Calculated properties

crystal & symmetry & case & theory & result \\
\hline
In2PSb & P3m1 & +1% biaxial strain in the (0001) plane, other dimensions held & LDA & DOS within ~0.2 eV of E$_F$ 0.059 states/eV per atom; E$_{strained}$ − E$_{unstrained}$ 2.258 meV atom⁻¹; average in-plane stress (σ$_{xx}$ + σ$_{yy}$)/2 (tensile > 0) 1.237 GPa \\
Mg$_2$FeClBr$_5$ & P3m1 & - & LDA & DOS within ~0.2 eV of E$_F$ 0.433 states/eV per atom; DOS spin polarization near E$_F$ -100 %; maximum atom-resolved spin moment 3.484 μ_B \\
RuCo3GeSi3 & R3 & +1.5% biaxial strain in the (0001) plane & PBEsol & DOS within ~0.2 eV of E$_F$ 0.640 states/eV per atom; DOS spin polarization near E$_F$ -44.89 %; maximum atom-resolved spin moment 0.262 μ_B; E$_{strained}$ − E$_{unstrained}$ 5.910 meV atom⁻¹; average in-plane stress (σ$_{xx}$ + σ$_{yy}$)/2 (tensile > 0) 5.193 GPa \\
TiRhPdSn & F$\bar{4}$3m & at p = 15 GPa & PBEsol & DOS within ~0.2 eV of E$_F$ 0.825 states/eV per atom; average v$_F$ 2.585 10⁵ m/s \\